DFT results

Formula	Symmetry	Case	Method	Result
antifluorite Rb2S	Fm-3m	biaxial ε∥ = -0.8%, (001) plane	PBE	effective mass of electrons 0.34 m₀
ordered Na0.75Li0.25Cl	Pm-3m	-	GW (G₀W₀@PBE)	calculated VBM–CBM gap 8.14 eV